First-principles data

r2SCAN meta-GGA run on Co3Ir (Pm-3m) finished: formation energy per atom = 0.0 eV/atom
r2SCAN meta-GGA run on TeO3 (R-3c) finished: formation energy per atom = -0.9 eV/atom; vs lab value: formation enthalpy = -352 kJ/mol
PBE0 run on Sr2Zr7O16 (R-3) finished: formation energy per atom = -3.6 eV/atom
HSE06+D3 run on anti-Ruddlesden-Popper Ca₄P₂O finished: formation energy per atom = -1.9 eV/atom
r2SCAN meta-GGA run on zuktamrurite (FeP₂) finished: formation energy per atom = -0.4 eV/atom; vs lab value: formation enthalpy = -46 kcal/mol, or -0.665 eV/atom (298 K)
GGA-PBEsol run on Y₂AuSn (Amm2) finished: formation energy per atom = -0.9 eV/atom
HSE06 hybrid DFT run on AgMgGaTe₃ (Cc) finished: formation energy per atom = -0.6 eV/atom
HSE06+D3 run on KTlBr₄ (Pnna) finished: formation energy per atom = -1.1 eV/atom
r²SCAN+U run on Cs₂NiO₂ (I4/mmm) finished: formation energy per atom = -1.3 eV/atom
r2SCAN meta-GGA run on Nd2Hg5 (Ibam) finished: formation energy per atom = -0.5 eV/atom
HSE06 hybrid DFT run on ordered Mg₀.₇₅Cd₀.₂₅S (Pmn2₁) finished: formation energy per atom = -1.4 eV/atom
r2SCAN meta-GGA run on Zr6Co2N (P21/c) finished: formation energy per atom = -0.6 eV/atom